Simulation summary

Q: What does RPBE//r2SCAN+rVV10 give for the reaction O-H* + O-W(NtBu)2(NMe2)* → (O)2W(NtBu)2* + HNMe2 (later ligand exchange; following O-H* + W(NtBu)2(NMe2)2 → O-W(NtBu)2(NMe2)* + HNMe2; the grafted W is bonded to one O and one OH of the surface) on amorphous InGaZnO4 with an areal OH density of 6.9 groups/nm² (cell cross-section 1.16 nm² parallel to the surface) (remark: not checked against measurements; includes a rearrangement after desorption; one patch of a glass that a learned potential made)?
A: The desorption energy of the gaseous product is -1.27 eV.